Calculated properties

## a-AlTiLaOx (Al:Ti:La = 61:29:10)
r²SCAN+rVV10 results
remark: a learned potential made the glass
average Z*(Al): 2.98 e
average Z*(La): 4.20 e
average Z*(O): -2.14 e
average Z*(Ti): 4.41 e

## a-HfSiLaOx (Hf:Si:La = 56:26:18)
r²SCAN+rVV10 results
remark: a learned potential made the glass
average Z*(Hf): 4.80 e
average Z*(La): 4.20 e
average Z*(O): -2.26 e
average Z*(Si): 3.40 e

## a-Hf-Sr-O-N (cation ratio Hf:Sr = 72:28, N/(N+O) = 0.18)
r²SCAN+rVV10 results
remark: a learned potential made the glass
average Z*(Hf): 4.57 e
average Z*(N): -2.98 e
average Z*(O): -2.46 e
average Z*(Sr): 2.62 e

## a-AlWOx (Al:W = 85:15)
r²SCAN+rVV10 results
remark: a learned potential made the glass
average Z*(Al): 2.89 e
average Z*(O): -1.86 e
average Z*(W): 5.00 e

## a-NbSiOx (Nb:Si = 61:39)
r²SCAN+rVV10 results
remark: a learned potential made the glass; the cells have voids
average Z*(Nb): 5.54 e
average Z*(O): -2.12 e
average Z*(Si): 3.82 e

## a-Ge–Si–As–Se (9 at.% Ge, 29 at.% Si, 27 at.% As and 35 at.% Se)
r²SCAN+rVV10 results
remark: a learned potential made the glass
average Z*(As): -0.52 e
average Z*(Ge): 1.72 e
average Z*(Se): -1.45 e
average Z*(Si): 1.72 e

## amorphous tin zinc oxide (Sn0.68Zn0.32O1.68)
r²SCAN+rVV10 results
remark: a learned potential made the glass
average Z*(O): -2.05 e
average Z*(Sn): 4.04 e
average Z*(Zn): 2.21 e

## a-HfScZrOx (Hf:Sc:Zr = 54:25:21)
r²SCAN+rVV10 results
remark: a learned potential made the glass
average Z*(Hf): 5.01 e
average Z*(O): -2.53 e
average Z*(Sc): 3.88 e
average Z*(Zr): 5.12 e

## amorphous Ge44Te32Se24
r²SCAN+rVV10 results
remark: a learned potential made the glass
average Z*(Ge): 2.33 e
average Z*(Se): -2.07 e
average Z*(Te): -1.68 e

## a-Si-Ca-Y-O-N (cation ratio Si:Ca:Y = 72:17:11, N/(N+O) = 0.39)
r²SCAN+rVV10 results
remark: a learned potential made the glass
average Z*(Ca): 2.43 e
average Z*(N): -2.27 e
average Z*(O): -1.94 e
average Z*(Si): 3.17 e
average Z*(Y): 3.62 e

## amorphous Ti50Zr32La18 oxide
r²SCAN+rVV10 results
remark: a learned potential made the glass
average Z*(La): 4.44 e
average Z*(O): -2.59 e
average Z*(Ti): 4.88 e
average Z*(Zr): 5.34 e

## a-Ge–As–Te–Se (30 at.% Ge, 30 at.% As, 28 at.% Te and 12 at.% Se)
r²SCAN+rVV10 results
remark: a learned potential made the glass
average Z*(As): -0.05 e
average Z*(Ge): 1.90 e
average Z*(Se): -1.80 e
average Z*(Te): -1.17 e